DFT results

[r2SCAN meta-GGA] Mo2C (Pbcn, #60), cleavage along the (001) plane, isotypic with ζ-Fe2N, a < c < b, cut through a layer rather than between layers, C topmost on both sides (remark: not checked against measurements): relaxed W_sep (1×1 cell, total for the two surfaces) = 6.56 J/m²